Calculated properties

The (110) surface of Ta2Pd in Fmmm (13.8 Å film) was studied in DFT (r2SCAN), where its mean distance to the nearest neighbour equals 2.724 Å, its distance between the film's outermost nuclei equals 12.41 Å and its shortest distance between two atoms equals 2.630 Å.
Within DFT (r2SCAN), the (10-10) face of IrRu in P-3m1 (thickness t = 9.4 Å) is found to have a mean distance to the nearest neighbour of 2.618 Å, a distance between the film's outermost nuclei of 7.628 Å and a shortest distance between two atoms of 2.585 Å.
The (100) face of Rh$_{2}$TbB$_{2}$C in I4/mmm (thickness t = 3.8 Å) was studied in DFT (PBEsol), where its mean distance to the nearest neighbour equals 1.832 Å, its distance between the film's outermost nuclei equals 1.914 Å and its shortest distance between two atoms equals 1.480 Å.
The (100) surface of Ta4VGe3 in I4/mcm (10.0 Å film) was studied in DFT (r2SCAN), where its mean distance to the nearest neighbour equals 2.593 Å, its distance between the film's outermost nuclei equals 9.140 Å and its shortest distance between two atoms equals 2.503 Å.
Within DFT (PBEsol), a slab cut parallel to the (110) plane of RhTa$_{4}$ (approximately 10 Å thick, {310} in cubic notation, with titanium replacing the outermost tantalum) is found to have a mean distance to the nearest neighbour of 2.666 Å, a height between the outermost atoms of 8.518 Å and a distance from a replaced site to the nearest atom of the rest of the film of 2.535 Å.
The (110) face of half-Heusler BiPdGd (thickness t = 4.7 Å) was studied in DFT (PBEsol), where its mean distance to the nearest neighbour equals 2.698 Å, its distance between the film's outermost nuclei equals 2.614 Å and its shortest distance between two atoms equals 2.620 Å.
Within hybrid DFT (HSE06), the (010) surface of Al4GaP3As2 in Cm (3.9 Å film) is found to have a mean distance to the nearest neighbour of 2.313 Å, a distance between the film's outermost nuclei of 2.589 Å and a shortest distance between two atoms of 2.283 Å.
The (010) face of V$_{3}$C in Cmcm (thickness t = 12.6 Å) was studied in DFT (r2SCAN), where its mean distance to the nearest neighbour equals 2.185 Å, its distance between the film's outermost nuclei equals 11.48 Å and its shortest distance between two atoms equals 2.132 Å.
Within DFT (PBEsol), a slab cut parallel to the (001) plane of BiAuO$_{2}$ (film thickness ~12 Å, plane indexed on the ordered lattice, As replacing the outermost Bi atoms) is found to have a mean distance to the nearest neighbour of 1.984 Å, a height between the outermost atoms of 8.959 Å and a distance from a replaced site to the nearest atom of the rest of the film of 1.805 Å.
The (101) face of AlTa$_{2}$ in I4/mcm (thickness t = 13.9 Å) was studied in DFT (r2SCAN), where its mean distance to the nearest neighbour equals 2.652 Å, its distance between the film's outermost nuclei equals 12.45 Å and its shortest distance between two atoms equals 2.553 Å.
Within hybrid DFT (HSE06), the (010) surface of Ag2SnSe2Te in Cmc21 (7.5 Å film) is found to have a mean distance to the nearest neighbour of 2.581 Å, a distance between the film's outermost nuclei of 5.082 Å and a shortest distance between two atoms of 2.505 Å.
Within DFT (r2SCAN), the (101) face of CoTa$_{4}$P in P4/mcc (thickness t = 5.7 Å) is found to have a mean distance to the nearest neighbour of 2.481 Å, a distance between the film's outermost nuclei of 4.405 Å and a shortest distance between two atoms of 2.348 Å.
Within DFT (r2SCAN), the (10-11) surface of AgCu2Sn4 in R-3m (11.2 Å film) is found to have a mean distance to the nearest neighbour of 2.673 Å, a distance between the film's outermost nuclei of 9.695 Å and a shortest distance between two atoms of 2.620 Å.
A (100) film of CaCuP2 (about 10 Å thick (on the ordered crystal's own axes), with Y for the outermost Ca) was studied in DFT (PBEsol), where its mean distance to the nearest neighbour equals 2.454 Å, its height between the outermost atoms equals 8.577 Å and its distance from a replaced site to the nearest atom of the rest of the film equals 2.691 Å.
Within hybrid DFT (HSE06), the (010) face of ordered Cd$_{0.8}$Hg$_{0.2}$Te in Cm (thickness t = 4.6 Å) is found to have a mean distance to the nearest neighbour of 2.757 Å, a distance between the film's outermost nuclei of 2.833 Å and a shortest distance between two atoms of 2.751 Å.
Within DFT (PBEsol), a slab cut parallel to the (110) plane of IrMnCrSi (approximately 8 Å thick, with Nb on the outermost Cr sites) (remark: doubtful) is found to have a mean distance to the nearest neighbour of 2.479 Å, a height between the outermost atoms of 6.502 Å and a distance from a replaced site to the nearest atom of the rest of the film of 2.583 Å.
The (101) face of TlNi$_{2}$Se$_{2}$ in I4/mmm (thickness t = 3.7 Å) was studied in DFT (PBEsol), where its mean distance to the nearest neighbour equals 2.435 Å, its distance between the film's outermost nuclei equals 2.679 Å and its shortest distance between two atoms equals 2.204 Å.
Within DFT (r2SCAN), the (100) face of Cu$_{3}$Ni$_{4}$ in I4/mmm (thickness t = 6.2 Å) is found to have a mean distance to the nearest neighbour of 2.406 Å, a distance between the film's outermost nuclei of 4.915 Å and a shortest distance between two atoms of 2.367 Å.
The (001) face of Ga$_{2}$Ru in Fddd (thickness t = 13.0 Å) was studied in DFT (r2SCAN), where its mean distance to the nearest neighbour equals 2.549 Å, its distance between the film's outermost nuclei equals 11.05 Å and its shortest distance between two atoms equals 2.492 Å.
Within DFT (PBEsol), a slab cut parallel to the (100) plane of Au$_{4}$BaAs$_{2}$ (film thickness ~12 Å, plane indexed on the ordered lattice, Cu replacing the outermost Au atoms) is found to have a mean distance to the nearest neighbour of 2.601 Å, a height between the outermost atoms of 11.16 Å and a distance from a replaced site to the nearest atom of the rest of the film of 2.320 Å.
Within DFT (r2SCAN), the (110) surface of TiVMoPt in F-43m (8.7 Å film) is found to have a mean distance to the nearest neighbour of 2.589 Å, a distance between the film's outermost nuclei of 6.666 Å and a shortest distance between two atoms of 2.516 Å.
The (101) face of VTi$_{2}$Ge$_{2}$ in P4/mbm (thickness t = 6.2 Å) was studied in DFT (r2SCAN), where its mean distance to the nearest neighbour equals 2.529 Å, its distance between the film's outermost nuclei equals 5.651 Å and its shortest distance between two atoms equals 2.470 Å.
The (110) face of SnAuAg in F-43m (thickness t = 6.8 Å) was studied in DFT (r2SCAN), where its mean distance to the nearest neighbour equals 2.746 Å, its distance between the film's outermost nuclei equals 4.794 Å and its shortest distance between two atoms equals 2.691 Å.
Within DFT (r2SCAN), the (001) face of Ni$_{4}$CaGe$_{6}$ in I-42m (thickness t = 8.7 Å) is found to have a mean distance to the nearest neighbour of 2.395 Å, a distance between the film's outermost nuclei of 8.149 Å and a shortest distance between two atoms of 2.241 Å.
The (100) face of Pt$_{8}$Co in I4/mmm (thickness t = 12.4 Å) was studied in DFT (PBEsol), where its mean distance to the nearest neighbour equals 2.662 Å, its distance between the film's outermost nuclei equals 10.80 Å and its shortest distance between two atoms equals 2.605 Å.
The (001) face of iron disilicide in P4/mmm (thickness t = 15.3 Å) was studied in DFT (r2SCAN), where its mean distance to the nearest neighbour equals 2.356 Å, its distance between the film's outermost nuclei equals 13.28 Å and its shortest distance between two atoms equals 2.299 Å.
Within DFT (r2SCAN), the (0001) face of Fe$_{3}$As in P6$_{3}$/mmc (thickness t = 6.3 Å) is found to have a mean distance to the nearest neighbour of 2.564 Å, a distance between the film's outermost nuclei of 4.735 Å and a shortest distance between two atoms of 2.509 Å.
Within DFT (r2SCAN), the (101) surface of L10 AuCu in P4/mmm (6.6 Å film) is found to have a mean distance to the nearest neighbour of 2.662 Å, a distance between the film's outermost nuclei of 4.496 Å and a shortest distance between two atoms of 2.652 Å.
Within DFT (r2SCAN), the (100) surface of B3N2P in I-4m2 (5.5 Å film) is found to have a mean distance to the nearest neighbour of 1.577 Å, a distance between the film's outermost nuclei of 4.585 Å and a shortest distance between two atoms of 1.478 Å.
Within DFT (r2SCAN), the (110) face of Ga$_{2}$CuBa$_{8}$ in C2/m (thickness t = 10.8 Å) is found to have a mean distance to the nearest neighbour of 3.354 Å, a distance between the film's outermost nuclei of 12.16 Å and a shortest distance between two atoms of 3.223 Å.
Within DFT (r2SCAN), the (11-20) surface of AgTlO2 in R-3m (3.4 Å film) is found to have a mean distance to the nearest neighbour of 2.058 Å, a distance between the film's outermost nuclei of 1.746 Å and a shortest distance between two atoms of 2.055 Å.
The (10-10) face of FeTaB in P-62m (thickness t = 5.1 Å) was studied in DFT (PBEsol), where its mean distance to the nearest neighbour equals 2.190 Å, its distance between the film's outermost nuclei equals 4.031 Å and its shortest distance between two atoms equals 2.104 Å.